First-principles data

Compound, System, Theory, Result
third transition state in the aqueous oxidation of the Ge-Si bond of GeH(OH)2-SiH3 (a cluster model of SiGe) by H2O2 with HF, "3 further explicit waters, etchant at 1 mol/L, its parts already together, multistep oxidation; at this point: 2 H transfers", B3LYP-D4/C-PCM, distance between the central Ge and the leaving Si 5.917 Å; imaginary frequency (absolute value) 535 cm-1
first intermediate in the aqueous oxidation of the Ge-Si bond of Ge(SiH3)3-SiH3 (a cluster model of SiGe) by H2O2 with NH3, "3 further explicit waters, etchant at 1 mol/L, its parts already together, multistep oxidation; at this point: with the bond whole", B3LYP-D4/C-PCM, distance between the central Ge and the leaving Si 2.409 Å